N12-SX gives a (110) slab of KPbF2Br in No. 63 (10.8 Å thick film) an ionization potential of 6.0 eV.

TM gives a (100) slab of CsMgBi in No. 129 (10.0 Å thick film) an ionization potential of 3.1 eV.

AM05 gives the (110) surface of CsRbTe3 in Cmc21 (20.5 Å film) an ionization potential of 3.7 eV.

SCAN predicts that a (11-20) slab of PbSnTe2 in No. 166 (9.0 Å thick film) has an ionization potential of 4.6 eV.

LDA predicts that a (101) slab of ZnAl2Se4 (zinc aluminum selenide) in No. 121 (9.7 Å thick film) has an ionization potential of 6.2 eV.

r2SCAN+D3(BJ) gives an ultrathin sheet of Ga6Se5S in No. 8 (N = 2 layers) (remark: doubtful) an ionization potential of 5.8 eV.

HSE06 gives a (010) slab of La4N2O3 in No. 12 (5.5 Å thick film) an ionization potential of 3.4 eV.

TASK predicts that the (10-11) surface of LaLuO3 in R-3 (9.6 Å film) has an ionization potential of 3.7 eV.

PBEsol gives a (100)-oriented slab of ordered Cd0.6Zn0.4S (~8 Å slab cut parallel to {110} of the cubic parent structure, with O occupying the outermost S sites) an ionization potential of 5.6 eV.

PBEsol gives a (110)-oriented slab of Rb2TeO2F4 (~10 Å thick ({10-10} of the parent hexagonal lattice), outermost Rb replaced by K) an ionization potential of 6.2 eV.

HISS gives a (010) slab of In4AlP2As3 in No. 8 (8.4 Å thick film) an ionization potential of 5.8 eV.

HSE06 predicts that a (110) slab of KBaHgSb in No. 216 (14.4 Å thick film) has an ionization potential of 3.3 eV.

HSE06 gives the (010) surface of In2AlBSb4 in Cm (8.6 Å film) an ionization potential of 5.0 eV.

HSEsol predicts that an ultrathin sheet of HgHI in No. 1 (N = 2 layers) has an ionization potential of 6.6 eV.

r2SCAN gives a (100) slab of Ba2SrFeO6 in No. 87 (8.8 Å thick film) an ionization potential of 4.5 eV.

r2SCAN gives a (010) slab of KCNSe in No. 57 (10.0 Å thick film) an ionization potential of 5.8 eV.

HSE06+D3 predicts that an ultrathin sheet of PdPS (palladium phosphide sulfide) in No. 60 (1-layer-thick film) has an ionization potential of 6.5 eV.

r2SCAN+D3(BJ)-ATM gives a (110) slab of Ag2In2GeO6 in No. 12 (9.4 Å thick film) an ionization potential of 5.0 eV.

TASK predicts that a (11-20)-oriented slab of ZnAlPS (thickness ≈ 13 Å, indices referred to the ordered cell, N substituted for the outermost P) has an ionization potential of 5.5 eV.

HISS predicts that the (100) surface of La2FeAlO6 in I4/m (10.8 Å film) (remark: not the ground state) has an ionization potential of 7.2 eV.

r2SCAN+rVV10 predicts that a (110) slab of Tl2TeCl2Br4 in No. 12 (11.9 Å thick film) has an ionization potential of 6.6 eV.

r2SCAN gives a (100)-oriented slab of InAlO3 (approximately 10 Å thick, indexed in the unit cell of the ordered structure) an ionization potential of 7.0 eV.

HISS+SOC gives the (11-20) surface of HgZn2S2Se in P3m1 (6.0 Å film) an ionization potential of 6.7 eV.

r2SCAN predicts that a (100) slab of Gd2Te3 (gadolinium(III) telluride) in No. 62 (11.9 Å thick film) has an ionization potential of 6.1 eV.

SCAN+rVV10 predicts that a (010) slab of PbSn2Te3 in No. 71 (12.7 Å thick film) has an ionization potential of 4.3 eV.

PBEsol gives a (001) slab of K2TlVSe4 in No. 121 (11.4 Å thick film) an ionization potential of 5.4 eV.

HSE06 predicts that a (010) slab of K2HOBr in No. 11 (4.2 Å thick film) has an ionization potential of 6.1 eV.

HSE06 predicts that a (010) slab of Ag2ZnIn2S5 in No. 8 (6.0 Å thick film) has an ionization potential of 5.5 eV.

PBEsol gives the (010) surface of Nb3AsP2 in Fdd2 (7.1 Å film) an ionization potential of 4.2 eV.

PBEsol predicts that a (101) slab of tetragonal scheelite bismuth vanadate (9.3 Å thick film) has an ionization potential of 6.1 eV.

r2SCAN predicts that a (010) slab of Bi3InS6 in No. 11 (4.0 Å thick film) has an ionization potential of 5.7 eV.

HSE12 predicts that an ultrathin sheet of ordered MoSe0.5Te1.5 in No. 12 (N = 2 layers) has an ionization potential of 5.5 eV.